Formula & Case & Functional & Shortest Fe-Cu distance from the solute [Å] & Bader charge of the Fe solute [e] & Hirshfeld magnetic moment of the Fe solute [μB] & Voronoi volume of the Fe solute [Å³] \\
\hline
Fe at the Σ5 symmetric tilt grain boundary on the (210) plane with [001] tilt axis in fcc Cu & optimal segregation site, A = 0.86 nm² per solute atom & r2SCAN & 2.60 & 0.48 & 3.10 & 13.5 \\